First-principles data

| compound | space group | case | method | remark | result |
|---|---|---|---|---|---|
| C6 Hf5 Ta1 | - | thin film exposing the (010) face, about 15 Å thick ({110} on the underlying cubic axes), with Ge for the outermost C | DFT-PBEsol | - | work function 4.87 eV |
| SrPt5Sb | P-1 | neutral Pt-on-Sb antisite, 42-atom cell | DFT-PBEsol | - | density of states within about 0.4 eV of the Fermi level 0.735 states/eV per atom |
| Ca3CrN3 | Cmcm | (001) surface, 12.5 Å film | DFT-PBEsol | - | density of states within about 0.2 eV of the Fermi level 0.305 states/eV per atom; spin polarisation near the Fermi level 34.41 %; largest spin moment on one atom 0.516 μB |
| CsZnBr3 | C2/m | (001) surface, 11.6 Å film | GAM | - | ionization potential 6.29 eV |
| Ge1 Hf3 Si1 Ta1 | Aem2 | - | optB86b-vdW | doubtful: it includes the strain energy of another functional's geometry | formation energy -0.65 eV per atom |
| Al2 Ga3 P2 Sb3 | R3m | - | r2SCAN+SOC | doubtful: the average over energy may be far from the value at the Fermi level itself, and can even change the other way | density of states within about 0.4 eV of the Fermi level 0.026 states/eV per atom |
| Nb2TaMo5W | Cm | - | DFT-HSE06 | doubtful: it includes the strain energy of another functional's geometry | formation energy -0.11 eV per atom |
| beta-platinum(IV) oxide | - | neutral H in an interstitial position, 24-atom cell, O-rich | DFT-PBEsol | - | formation energy -0.27 eV |
| Ag8 In3(100) | C2/m | 13.5 Å film | DFT-HSE06 | doubtful: it includes the strain energy of another functional's geometry | surface energy 0.89 J/m² |
| Ga1 S8 Ti2 V2 | Imm2 | substitutional Hf impurity at the Ti site, 1 in 4 | MVS | - | density of states within about 0.4 eV of the Fermi level 0.384 states/eV per atom; spin polarisation near the Fermi level 14.02 %; net spin moment of the cell 7.423 μB; largest spin moment on one atom 1.491 μB |
| La1 O1 Se2 V1 | C2/m | - | DFT-r2SCAN | - | spin polarisation near the Fermi level 90.63 %; largest spin moment on one atom 1.944 μB |
| Sc2CoSi2 | P4/mbm | (100) surface, 12.2 Å film | r2SCAN-L | - | work function 3.45 eV |
| Au1 Ca2 Cu1 | P4/mmm | neutral Ca vacancy, 32-atom cell | r2SCAN+SOC | - | density of states within about 0.4 eV of the Fermi level 0.586 states/eV per atom |
| Se6 Sn2 Ta1 | C2/m | free-standing 2D crystal, 1 layer | HSE06+D3(BJ) | - | work function 5.32 eV |
| La1 Ni1 P2 Rh1 | P4/nmm | - | DFT-r2SCAN | - | formation energy -1.16 eV per atom |
| Al2 Ge1 O9 Ti2 | C2/m | neutral Li in an interstitial position, 56-atom cell | AK13 | - | net spin moment of the cell 1 μB; largest spin moment on one atom 0.456 μB |
| Ag2 Nb2 S1 Se5 | Amm2 | - | SG4 | doubtful: it includes the strain energy of another functional's geometry | energy of mixing from AgNbSe3 and AgNbS3 in the Cmcm structure -3.964 meV/atom |
| Ag1 Mn1 Se2(10-10) | P-3m1 | 13.0 Å film | r2SCAN+rVV10 | - | net magnetic moment 1.00 μB per atom |
| Ge6 Si5 Sn1 | P2 | neutral Si vacancy (site 1 of 3), 24-atom cell | DFT-r2SCAN | - | mean outward shift of the defect site's first shell of neighbours -0.180 Å; largest shift of a host atom 0.221 Å |
| NiAgCu2In2 | P3m1 | (11-20) surface, 6.6 Å film | HISS | doubtful: the cell's symmetry or starting geometry may have kept it from a lower structure | work function 4.35 eV |
| Al7 As4 Sb3 | Imm2 | neutral Al-on-Sb antisite defect (site 2 of 2), 28-atom cell | DFT-PBEsol | - | calculated gap between filled and empty levels 0.000 eV |
| Cu1 Ni5 Sb2 | I4/mmm | - | MACE-MPA-0 (machine-learned potential) | - | formation energy -0.10 eV per atom |
| Cu1 Mn1 Pd14 | P4/mmm | - | r2SCAN+rVV10 | - | density of states within about 0.4 eV of the Fermi level 1.146 states/eV per atom; spin polarisation near the Fermi level -13.91 %; largest spin moment on one atom 4.235 μB |
| Mo1 Nb2 Ta1 W4 | Pmmm | neutral Mo-on-Ta antisite defect, 32-atom cell, from the pure elements | r2SCAN+SOC | - | formation energy -0.03 eV |